chalcopyrite MgGeP2, +1% (100) biaxial strain by SevenNet-0 (machine-learned potential) → total energy per atom referenced to zero strain 0.942 meV/atom, mean in-plane normal stress in the tension-positive convention 0.669 GPa
Ga2Al2As3Sb (C2), -3% biaxial strain in the (001) plane, other dimensions held by PET-OMAD-S+D3(BJ) (machine-learned potential) → total energy per atom referenced to zero strain 21.79 meV/atom, mean in-plane normal stress in the tension-positive convention -5.279 GPa
chalcopyrite AgGaSe2, under uniaxial strain of +2.4% in the [110] direction by LDA → total energy per atom referenced to zero strain 2.283 meV/atom, σ (uniaxial, tension positive) 1.286 GPa
CaAg2Ge2 (I4/mmm, tetragonal), under uniaxial strain of -1% in the [110] direction by PET-MAD-S 1.6 (machine-learned potential) → total energy per atom referenced to zero strain 0.402 meV/atom, σ (uniaxial, tension positive) -0.643 GPa
HRhS2 (Pmn2_1, orthorhombic), +1% (010) biaxial strain by rVV10 → total energy per atom referenced to zero strain 1.594 meV/atom, mean in-plane normal stress in the tension-positive convention 1.556 GPa
roquesite (CuInS2), -1.5% (001) biaxial strain by PET-MAD-S 1.6 (machine-learned potential) → total energy per atom referenced to zero strain 1.780 meV/atom, mean in-plane normal stress in the tension-positive convention -0.913 GPa
Ga4TeSeS2 (Cm), +2% biaxial strain in the (100) plane, other dimensions held by r2SCAN+D3(BJ) → total energy per atom referenced to zero strain 7.328 meV/atom, mean in-plane normal stress in the tension-positive convention 2.251 GPa
Nb2VMn3 (P4/mmm), +2% biaxial strain in the (110) plane by MACE-MPA-0 (machine-learned potential) → total energy per atom referenced to zero strain 9.142 meV/atom, mean in-plane normal stress in the tension-positive convention 5.088 GPa